First-principles data

- Al4Sb3As (P-43m), interstitial Mn, an ordered alloy: HSE06 hybrid DFT (remark: a lower state may be missing; a less sure level; this method missed its lab check on levels) zero-phonon line for hole capture in charge state +1 0.94 eV, lattice reorganization energy λ (h⁺ capture, initial q = +1) 0.13 eV, average phonon energy ⟨ħω⟩ for hole trapping at a defect of charge +1 34 meV, Huang–Rhys factor (lower bound) for hole capture in the +1 charge state 3.8, classical energy barrier for hole capture by multiphonon emission at charge +1 1.24 eV, emission peak energy for radiative hole capture in charge state +1 0.81 eV
- AlN, defect pair of Y on the Al site and Zn on the Al site (Y(Al)–Zn(Al)), energetically preferred configuration in each charge state: HSE06 hybrid DFT (remark: not checked against measurements) relaxation volume in charge state 0 15.5 Å^3, dE_f/dε for biaxial strain in the (001) plane, tension positive, q = 0 -409 meV/%, strain sensitivity of the defect formation energy under [100] uniaxial tensile stress, signed minimum over orientations (q = 0) -149 meV/%, rate of change of the formation energy with uniaxial-stress tensile strain along [100], q = 0, highest value over orientations -138 meV/%